First-principles data

[mBJ] Mg₂HgO₃ (space group Immm, No. 71): computed bandgap energy = 1.22 eV